Computed values

[HISS] gray As, uniaxial strain ε = -2% along [11-20]: density of states within about 0.2 eV of the Fermi level = 0.048 states/eV per atom
[PBEsol] InScSe2 (space group P6_3/mmc, No. 194), -1% (0001) biaxial strain: lowest optical phonon at the zone centre (negative if imaginary) = 41.78 cm⁻¹
[LDA] Cu2MnSe4Si (space group I-42m, No. 121), -0.8% (001) biaxial strain: net moment = 0.6 μB/atom
[HSE06] LaCuGaAl2 (space group Imm2), on the lattice of LaPdGaAl2: density of states within about 0.2 eV of the Fermi level = 0.251 states/eV per atom
[r²SCAN+rVV10] Ge2S3 (space group R-3, No. 148) (remark: without LO-TO splitting): top optical phonon = 314 cm-1
[HSE06] ordered ZnS0.75Se0.25 (space group Pmm2, No. 25): calculated smallest direct gap = 2.879 eV
[PBEsol+D3(BJ)-ATM] ordered Cd0.25Zn0.75S0.75Se0.25 (space group Pmm2, No. 25): volume = 21 Å³/atom
[r2SCAN] Au2CuPt3 (space group P-3m1, No. 164), uniaxial strain ε = -1.5% along [1-100]: density of states within about 0.2 eV of the Fermi level = 0.482 states/eV per atom, energy relative to the unstrained cell = 2.442 meV/atom, uniaxial stress, positive in tension = -3.413 GPa
[TM] ordered MoOI0.5Br1.5 (space group P1, No. 1) (remark: doubtful): density of states within about 0.2 eV of the Fermi level = 0.419 states/eV per atom, largest spin moment on one atom = 1.072 μB
[HSE06] ordered Hf0.5Ti0.5Pd3Zn2 (space group I4/mmm, No. 139) (remark: doubtful: the cell and its end members may not have kept one structure): energy of mixing from TiPd3Zn2 and HfPd3Zn2 in the P4/mmm structure = 21.71 meV/atom
[DD-RSH-CAM] Bi3Br2ISr6 (space group C2/m, No. 12), +4.5% (001) biaxial strain, out-of-plane dimension fixed: calculated band gap = 1.7 eV
[rVV10] ordered GaTe0.5S0.5 (space group C2/m, No. 12): shear modulus (Hill average) = 14.59 GPa, Young's modulus (Hill average) = 37.23 GPa, highest zone-centre vibration of the computed cell = 307.7 cm⁻¹, Poisson's ratio (Hill average) = 0.276
[PET-OMat-S (machine-learned potential)] V3CuN (space group Pm-3m): bulk modulus = 211 GPa
[SevenNet-0+D3(BJ) (machine-learned potential)] In4TeSe2S (space group Cm): energy of formation = -0.5 eV/atom
[PET-OMAD-S (machine-learned potential)] AuPdTi (space group I4mm, No. 107), -1.5% (110) biaxial strain, out-of-plane dimension fixed: lowest optical phonon at the zone centre (negative if imaginary) = 141.3 cm⁻¹
[HSE06] TaV4W (space group Cmmm, No. 65): calculated band gap = 0.0 eV
[r2SCAN] Ag2RhTi (space group I4/mmm, No. 139), external pressure of 3 GPa: change in volume = -1.794 %
[r2SCAN] AlGeMo6 (space group Pm-3, No. 200) (remark: without LO-TO splitting): top optical phonon = 352 cm-1
[M08-SO] 2H-CSi: calculated band gap = 5.4 eV; vs experiment: band gap = 3.2 eV (2H)
[r2SCAN] ordered Hf0.75Zr0.25N (space group Cmmm, No. 65): density of states within about 0.2 eV of the Fermi level = 0.307 states/eV per atom
[LDA] Hf4Si2AsPTe4 (space group I-42m) (remark: doubtful: it includes the strain energy of another functional's geometry): energy of mixing from Hf2SiAsTe2 and Hf2SiPTe2 in the P-4m2 structure = 0.703 meV/atom
[PBEsol] AsB2In2N3 (space group Pmm2, No. 25): volume = 13 Å³/atom
[HSE06] MoNb2Ti (space group C2/m, No. 12): lowest optical phonon at the zone centre (negative if imaginary) = 114.3 cm⁻¹
[DD-RSH-CAM] Cl4MgNa2 (space group Cmmm, No. 65): calculated smallest direct gap = 9.055 eV